{"formula": "non-crystalline InGaZnO4 formed by cooling at 270 kelvin per picosecond", "case": "Ga atom (bonded to 4 O at 1.82 to 1.88 Å), defect-free, quenched sample 8", "xc": "LAK on r²SCAN geometries", "remark": "such values missed their lab check; a learned potential made the glass", "⁷¹Ga quadrupole coupling C_Q (eQV_zz/h) [MHz]": 14.2}